Compound & Case & Theory & Rh-Rh bond length (min) [Å] & Longest Rh–Rh bond [Å] & r(Rh_surf–C_ads) [Å] \\
\hline
bare Rh(111) surface & surface Rh atom (bonded to 9 Rh, and to C of the adsorbate; 0.1 Å above the adsorbate-free surface's top heavy atom) beside intact adsorbed HCHO, coverage = 1.01/nm2 & r²SCAN+rVV10 & 2.65 & 2.74 & 2.06 \\